Simulation summary

At the PET-OMat-S (machine-learned potential) level, rutile hafnium(IV) oxide (space group #136) shows an energy relative to the Pca21 phase of -7.07 meV/atom.